Calculated properties

Within r2SCAN, Sr3Ru2O7 (bilayer strontium ruthenate) [I4/mmm] (ε_biax = -2% in the (110) plane) (remark: doubtful) is found to have a total energy per atom referenced to zero strain of 9.465 meV atom⁻¹.

Within PET-OMAD-S+D3(BJ) (machine-learned potential), ZnCaSiGeN4 [I-4] (ε_biax = -1% in the (001) plane) is found to have a total energy per atom referenced to zero strain of 0.688 meV atom⁻¹ and an avg. in-plane stress (+ = tension) of -0.962 GPa.

MgNa4Si2Se6 [C2] (uniaxial [100] strain of -2%) was studied in PBEsol, where its total energy per atom referenced to zero strain equals 1.795 meV atom⁻¹ and its stress along the uniaxial loading direction (positive for tension) equals -1.119 GPa.

Zn3Ni2Nb2 [C2/m] (uniaxial [010] strain of +1%) was studied in SevenNet-l3i5 (machine-learned potential), where its total energy per atom referenced to zero strain equals 0.319 meV atom⁻¹ and its stress along the uniaxial loading direction (positive for tension) equals 0.733 GPa.

Within EAM (force field), Cu3CoTi4 [I4mm] (ε_biax = +0.8% in the (001) plane) is found to have a total energy per atom referenced to zero strain of 0.396 meV atom⁻¹ and an avg. in-plane stress (+ = tension) of 0.525 GPa.

ordered Ba3Mo0.5W0.5O6 [R-3] (+2% biaxial strain in (10-10), no Poisson relaxation) was studied in PBEsol (remark: doubtful: two programs disagree under PBEsol), where its total energy per atom referenced to zero strain equals 7.611 meV atom⁻¹.

ordered Ga0.375Al0.625As [Cm] (uniaxial [001] strain of +0.75%) was studied in PBEsol, where its total energy per atom referenced to zero strain equals 0.409 meV atom⁻¹ and its stress along the uniaxial loading direction (positive for tension) equals 0.807 GPa.

Within MACE-MPA-0 (machine-learned potential), InAg3P2O8 [C2/m] (ε_biax = +3% in the (001) plane) is found to have a total energy per atom referenced to zero strain of 7.218 meV atom⁻¹ and an avg. in-plane stress (+ = tension) of 2.841 GPa.